PBE gives a sheet of In2SeS (remark: doubtful) an electron affinity of 4.48 eV.
rSCAN gives a 2D sheet of tungsten(IV) selenide (WSe<sub>2</sub>) (under an in-plane biaxial strain of +4%) an electron affinity of 4.37 eV.